Computed values

ordered Mg₀.₂₅Zn₀.₇₅O (space group No. 65), neutral Zn-on-Mg antisite defect, 32-atom cell, from the pure elements | r²SCAN | E_form 3.0 eV
Ir₃Ni₅ (space group No. 65), neutral Ni-site vacancy (site 2 of 3), 32-atom cell, Ni-rich | r2SCAN+rVV10 | E_form 1.7 eV
ZrCuAl2 (space group P4/mmm), neutral Zr-on-Cu antisite, 32-atom cell, from the pure elements | HSE06 (remark: doubtful: it includes the strain energy of another functional's geometry) | E_form 0.8 eV
ordered Ge₀.₇₅Si₀.₂₅ (space group No. 148), neutral Ge-site vacancy, 64-atom cell, Si-rich | PBEsol | E_form 1.0 eV
TaMo3Se7Te (space group Cm), neutral Mo vacancy (next to 5 Se and 1 Te), 24-atom cell, from the pure elements | r²SCAN (remark: doubtful: it includes the strain energy of another functional's geometry) | E_form 4.4 eV
InAlS2 (space group Pnma), neutral S vacancy (3-fold site), 32-atom cell, from the pure elements | MACE-MPA-0 (machine-learned potential) (remark: doubtful: it includes the strain energy of another functional's geometry) | E_form 3.5 eV
Ga₃Al₃AsSb₅ (space group No. 6), neutral Sb-site vacancy (site 5 of 5), 24-atom cell, from the pure elements | MS-B86bl (remark: doubtful: it includes the strain energy of another functional's geometry) | E_form 3.2 eV
TaNb₁₄Sn (space group No. 123), neutral Nb-site vacancy (site 2 of 5), 32-atom cell, from the pure elements | HSE06 (remark: doubtful: it includes the strain energy of another functional's geometry) | E_form 2.4 eV